{"formula": "β-Ga2O3", "sg": "C2/m, #12", "case": "Be_Ga defect, 1 × 10²⁰ defects per cm³ on tetrahedral gallium sites, each of charge +1, excluding scattering by free electrons and holes, mean over crystal directions", "xc": "PBEsol (partly with r2SCAN force constants) + T-matrix and Boltzmann transport", "remark": "the same calculation in r2SCAN missed its lab check on dopants that give free carriers; the defect's scattering is probably a little low", "κ_L (300 K, defect IFC perturbation only) [W/m-K]": 13.0}
{"formula": "AlN", "case": "Ag_Al defect, defect conc. 1E20/cm3, q = +1, 3 unpaired e⁻, directional avg., excl. free-carrier scattering", "xc": "HSE06 (partly with r2SCAN force constants) + T-matrix and Boltzmann transport", "remark": "the same calculation in r2SCAN missed its lab check on dopants that give free carriers; the defect's scattering is probably a little low; leaves out scattering by the defect's spin or reorientation; from a small supercell, whose images affect the defect strongly", "κ_L (300 K, defect IFC perturbation only) [W/m-K]": 171}